Formula, Space group, Case, Functional, Remark, Surface energy [J/m²], lab value
(0 0 1)-oriented S-phase MgCuAl₂ surface, -, film thickness 7.0 Å, PET-MAD-S 1.6 (machine-learned potential), -, 1.55, -
TaSiAs, P4/nmm, "(100) surface, 8.8 Å film", PET-OMAD-S (machine-learned potential), -, 2.05, -
(112̄0)-oriented CoFe surface, P6̄m2, film thickness 6.1 Å, DFT (PBEsol), -, 2.68, -
(0 1 0)-oriented TaWMo₂ surface, Cmm2, film thickness 4.6 Å, SevenNet-0 (machine-learned potential), -, 2.48, -
BaZrO2, R3m, "(11-20) surface, 7.5 Å film", DFT (PBE), -, 0.07, -
(1 0 0)-oriented Cd₂ZnTe₃ surface, I4̄m2, film thickness 9.0 Å, DFT (PBEsol), -, 0.29, -
(1 0 0)-oriented SnCd₂Te₃ surface, I4/mmm, film thickness 4.4 Å, DFT (PBE), -, 0.14, -
(1 1 0)-oriented chalcopyrite CuInS₂ surface, -, film thickness 7.9 Å, PET-MAD-S 1.6+D3(BJ) (machine-learned potential), -, 0.68, -
(1 1 0)-oriented HfPtSi surface, Pnma, film thickness 8.3 Å, MACE-MPA-0 (machine-learned potential), -, 2.00, -
W, Im-3m, "(110) surface, 9.0 Å film", WC, doubtful: it includes the strain energy of another functional's geometry, 3.54, W (Im-3m): mean surface energy = 2.8 J/m² (solid-vapor surface)
(1 1 0)-oriented PtNiCu₂ surface, Pmm2, film thickness 4.2 Å, DFT (PBEsol), -, 1.86, -
InBP2, R3m, "(11-20) surface, 3.6 Å film", r2SCAN+rVV10, doubtful: it includes the strain energy of another functional's geometry, 0.31, -
(1 1 1)-oriented cuprite-type Ag₂O surface, -, film thickness 11.1 Å, SevenNet-l3i5 (machine-learned potential), -, 0.43, -
(0 1 0)-oriented ZrRuP surface, Pnma, film thickness 7.7 Å, DFT-LDA, doubtful: it includes the strain energy of another functional's geometry, 2.73, -
Nb, Im-3m, "(111) surface, 6.7 Å film", DFT (PBEsol), -, 2.66, "Nb (Im-3m): mean surface energy = 2.1 J/m² (high temperature, printed temperature unit doubtful)"
(1 0 0)-oriented cristobalite-like BAsO₄ surface, -, film thickness 6.9 Å, PBE+D3, doubtful: it includes the strain energy of another functional's geometry, 1.68, -